r2SCAN+rVV10 with the gap of HSE06, with independent particles run on ScInTe₃ (Cmc2₁) finished: maximum refractive index over all polarization directions at a wavelength of 1550 nm = 3.33
GGA-PBEsol run on Ti₂NbSn (Fm3̄m), wavelength: 633, thickness: 10 finished: smallest principal plasma frequency ħω_p = 3.77 eV, Ep,mid/Ep,max of the three principal plasma energies = 1, reflectivity at 633 nm = 59 %, −Re(ε)/Im(ε) at a wavelength of 633 nm = 0.00, L* = 80, a* (redness/greenness) = 0.00
r²SCAN run on silver sulphite (P2₁/c) finished: E_f = -0.80 eV atom⁻¹ [lab value: formation enthalpy = -491.02 kJ/mol, or -0.84818 eV/atom]
r²SCAN run on Na₄GaAl₂Ge₃O₁₂Br (Cc) finished: compression modulus = 56 GPa
HSE run on LaMnSbO (P4/nmm) finished: calculated direct band gap = 1.44 eV
r²SCAN run on K2PdAs2 (Cmcm) finished: phononic thermal conductivity κph parallel to the crystallographic a axis at 300 K from the BTE at the r2SCAN level = 0.69 W/m·K, lattice thermal cond. κ_latt ∥ b (T = 300 K, r2SCAN, Boltzmann eq.) = 0.69 W/m·K, r2SCAN BTE lattice thermal conductivity along c at 300 K = 1.00 W/m·K, phonon mean free path at 50% cumulative lattice thermal conductivity at 300 K (BTE, r2SCAN) = 14.4 nm, r2SCAN-BTE orientationally averaged lattice thermal conductivity at 300 K in the isotopically pure limit = 0.79 W/m·K, Γ_4ph/Γ_total of heat-carrying phonons at 300 K (r2SCAN, BTE) = 12.1 %
r²SCAN run on La₃MgO (Pm3̄m) finished: 300 K resistivity of 8-nm-wide square nanowires from r2SCAN, corrected for spin-orbit interaction where applicable = 34.9 μΩ-cm, τ_Drude(300 K) = 9.8 fs, phonon contribution to the resistivity at 77 K from Ziman's formula with the r2SCAN functional and any spin-orbit coupling (SOC) correction = 5.03 μΩ-cm, plasma energy ħω_p (r2SCAN) = 4.38 eV, d ln ρe-ph/dT at T = 300 K (r2SCAN, SOC-corrected where applicable) = 0.352 % per K, r2SCAN electrical resistivity anisotropy ratio (max/min, including any SOC correction) = 1.00
r²SCAN run on Zr6N5 (C2/m), (10-1) surface finished: work function φ = 2.68 eV